[HISS] single F-for-O substitution in a low-density model of amorphous InGaZnO4 at 5.53 g/cm³, at an O site originally bonded to Zn at 1.82 Å, Ga at 1.90 Å, In at 2.21 Å, In at 2.49 Å (remark: a learned potential made the glass; not checked against measurements; one site in one model): energy of reaction of ½F2 with the oxygen vacancy of charge 0 to give a filled site of charge +1 (Fermi level at the bottom of the conduction band, negative if energetically favourable) = -3.88 eV, energy of reaction of ½F2 with the oxygen vacancy of charge +2 to give a filled site of charge +1 (Fermi level at the bottom of the conduction band, negative if energetically favourable) = -4.90 eV
[r2SCAN+rVV10 on rescaled rev-vdW-DF2 geometries] subsurface H_i in ScSi(010) (Sc termination), axes c < a < b, 1.7 H atoms/nm², most stable site 2.15 to 4.3 Å deep (remark: the same calculation in rev-vdW-DF2 missed its lab check on pure metals): energy change per hydrogen atom absorbed from H2 gas (negative if energy is released) = -0.22 eV, energy relative to the H adatom = 0.17 eV